Calculated properties

The recoil ejection of SiF from the surface of α-cristobalite SiO$_{2}$(101) at a coverage of 4.9 F/nm² (kick 50° from the outward normal at a random open azimuth to the group SiF as a whole, which has 3 Si-O bonds to the surface and whose Si lies 1.45 Å below the highest atom, 1.63 nm² cell at 0 K, one trajectory after a recoil of 29.55 eV) was studied in r²SCAN molecular dynamics, where its normal component of the SiF kinetic energy after 90.76 fs equals 1.44 eV.